Calculated properties

With r2SCAN+U, we obtain for monoclinic strontium magnesium tungsten oxide (Sr7MgW16O48) in C2/m, No. 12 a total magnetic moment per atom of 0.00 μB per atom.
Calculations on monoclinic lithium magnesium aluminum selenide (LiMgAlSe3) in Cm, No. 8 with r²SCAN yield a total magnetic moment per atom of 0.00 μB per atom.
With r2SCAN+rVV10, we obtain for triclinic AgCd16Hg7S8Se16 in P1, No. 1 a total magnetic moment per atom of 0.00 μB per atom.
Calculations on orthorhombic calcium bismuth iron sulfide (Ca2BiFeS5) in Pnma, No. 62 with r2SCAN+rVV10 yield a total magnetic moment per atom of 0.00 μB per atom.
Calculations on monoclinic As2BaO10V2 in P2_1/c, No. 14 with r2SCAN+U yield a total magnetic moment per atom of 0.00 μB per atom.
Calculations on rhombohedral scandium zirconium tantalum carbide (ScZr3TaC5) in R3m, No. 160 with r²SCAN yield a total magnetic moment per atom of 0.00 μB per atom.
With r²SCAN, we obtain for CaLaNi in Cmcm a total magnetic moment per atom of 0.00 μB per atom.
Calculations on orthorhombic intermetallic LaAu in Cmcm, No. 63 with r2SCAN+rVV10 yield a total magnetic moment per atom of 0.00 μB per atom.
With HSE, we obtain for Mg2CdTe3 in Cc a total magnetic moment per atom of 0.00 μB per atom.
With r²SCAN, we obtain for SrMg16Al12 in I-43m a total magnetic moment per atom of 0.00 μB per atom.
Calculations on TlSc4Se3 in P63/mmc with r²SCAN yield a total magnetic moment per atom of 0.00 μB per atom.
Calculations on tetragonal intermetallic Ni47PtCu16 in I4/mmm, No. 139 with r²SCAN yield a total magnetic moment per atom of 0.43 μB per atom.
With r²SCAN, we obtain for triclinic Ag16Cd7MoO32Si8 in P1, No. 1 a total magnetic moment per atom of 0.00 μB per atom.
Calculations on hexagonal zinc hafnium nitride (ZnHf3N2) in P6_3/mmc, No. 194 with r²SCAN yield a total magnetic moment per atom of 0.00 μB per atom.
With r²SCAN, we obtain for orthorhombic gallium sulfide (GaS) in Pnnm, No. 58 a total magnetic moment per atom of 0.00 μB per atom.
Calculations on monoclinic indium gallium telluride (InGaTe3) in Cc, No. 9 with HSE06+D3 yield a total magnetic moment per atom of 0.00 μB per atom.
With r²SCAN, we obtain for monoclinic gold antimonide (AuSb2) in C2/c, No. 15 a total magnetic moment per atom of 0.00 μB per atom.
With r2SCAN+rVV10, we obtain for monoclinic copper indium tin selenide (CuIn31Sn16Se16) in P2, No. 3 a total magnetic moment per atom of 0.00 μB per atom.
With r2SCAN+rVV10, we obtain for rhombohedral lead gallium iodide (PbGa2I6) in R3, No. 146 a total magnetic moment per atom of 0.00 μB per atom.
Calculations on monoclinic CaGe2O7Zr in C2/c, No. 15 with r²SCAN yield a total magnetic moment per atom of 0.00 μB per atom.
Calculations on orthorhombic scandium zinc nitride (Sc2ZnN) in Cmcm, No. 63 with r²SCAN yield a total magnetic moment per atom of 0.00 μB per atom.
Calculations on β-CdP2 in P4_32_12, No. 96 with r2SCAN+rVV10 yield a total magnetic moment per atom of 0.00 μB per atom.
With HSE06+D3, we obtain for Cu2HgSnSe2S2 in C2 a total magnetic moment per atom of 0.00 μB per atom.
With r²SCAN, we obtain for MgNb2O6 in Pbcn a total magnetic moment per atom of 0.00 μB per atom.